First-principles data

rhombohedral Y6NbO12 (space group R-3, rhombohedral) by SOGGA (remark: doubtful: it includes the strain energy of another functional's geometry) => formation enthalpy -3.4 eV per atom
Ba3SnTe4 (space group Pmm2) by GAM => formation enthalpy -1.2 eV per atom
orthorhombic LaGe (space group Cmcm, orthorhombic) by PBEsol => formation enthalpy -0.9 eV per atom
rhombohedral In4GaAs4Bi (space group R3m, rhombohedral) by PBEsol => formation enthalpy -0.1 eV per atom
PbMg2Cl6 (space group P-31m) by MACE-MPA-0 (machine-learned potential) => formation enthalpy -1.7 eV per atom
orthorhombic Ba3SnO4 (space group Pmm2, orthorhombic) by r²SCAN => formation enthalpy -2.5 eV per atom
monoclinic HfZr2STe5 (space group Cm, monoclinic) by r²SCAN+rVV10 (remark: doubtful: it includes the strain energy of another functional's geometry) => formation enthalpy -1.2 eV per atom
tetragonal Ta3Ni4 (space group I4/mmm, tetragonal) by r²SCAN => formation enthalpy -0.3 eV per atom
tetragonal K2NaSnOF5 (space group I4mm, tetragonal) by r²SCAN => formation enthalpy -2.8 eV per atom
cubic ZrRuMnAl (space group F-43m, cubic) by MACE-MPA-0 (machine-learned potential) => formation enthalpy -0.5 eV per atom
Sr4GeS5 (space group I4/m) by HSE06 => formation enthalpy -1.8 eV per atom
YRu2P2 (space group P4/nmm) by PET-OMat-S (machine-learned potential) => formation enthalpy -1.0 eV per atom
C8H5IN2O6 (space group P-1) by HSE06+D3(BJ) (remark: doubtful: it includes the strain energy of another functional's geometry) => formation enthalpy -0.2 eV per atom
rhombohedral Sc2NiAlO6 (space group R3, rhombohedral) by optB88-vdW (remark: doubtful: it includes the strain energy of another functional's geometry) => formation enthalpy -3.0 eV per atom
orthorhombic SnGe11 (space group C222, orthorhombic) by r²SCAN => formation enthalpy 0.0 eV per atom
cubic Be6CdHgTe8 (space group F-43m, cubic) by PBEsol => formation enthalpy -0.3 eV per atom
monoclinic K2LiCuPbO4 (space group Cm, monoclinic) by LDA (remark: doubtful: it includes the strain energy of another functional's geometry) => formation enthalpy -1.5 eV per atom
trigonal RbKHgSb (space group P-3m1, trigonal) by PET-OMAD-S (machine-learned potential) => formation enthalpy -0.3 eV per atom
NaAgH2S2 (space group Pm) by LDA (remark: doubtful: it includes the strain energy of another functional's geometry) => formation enthalpy -0.4 eV per atom
triclinic C10H6Te2 (space group P-1, triclinic) by r²SCAN+D3(BJ) => formation enthalpy 0.1 eV per atom
orthorhombic Nb2Ru3IrCo2 (space group Pmm2, orthorhombic) by r²SCAN => formation enthalpy -0.2 eV per atom
trigonal HfZrMoSe6 (space group P312, trigonal) by PET-OMat-S (machine-learned potential) (remark: doubtful: it includes the strain energy of another functional's geometry) => formation enthalpy -1.0 eV per atom
trigonal RaZn2P2 (space group P-3m1, trigonal) by HSE06 (remark: doubtful: it includes the strain energy of another functional's geometry) => formation enthalpy -0.7 eV per atom
tetragonal Pd2CuSn (space group P4/mmm, tetragonal) by r²SCAN+rVV10 => formation enthalpy -0.4 eV per atom